Compound	Case	Functional	Remark	Core-level Al 2p3/2 binding energy (from the Fermi level, calibrated to one measured line) [eV]	Core-level Al 2p3/2 binding-energy shift (relative to the substrate's own line) [eV]	Initial-state part of the Al 2p3/2 shift (relative to the substrate's own line) [eV]	Final-state (screening) part of the Al 2p3/2 shift (relative to the substrate's own line) [eV]
Al(111) (clean surface)	surface Al atom (bonded to 9 Al, and to O of the adsorbate; 0.2 Å above the adsorbate-free surface's top heavy atom) beside intact adsorbed Si(OEt)4, surface coverage 0.91 nm⁻²	r2SCAN ΔSCF on r2SCAN+rVV10 geometries	its lab check passed, but had no case like this	73.06	0.41	0.48	-0.07